Simulation summary

atomic S adsorbed on bare α-Al2O3(0001), coverage 0.73 per nm² / r2SCAN+rVV10 / minimum S-Al distance between adsorbate S and surface Al 2.20 Å / minimum S-O distance between adsorbate S and surface O 1.81 Å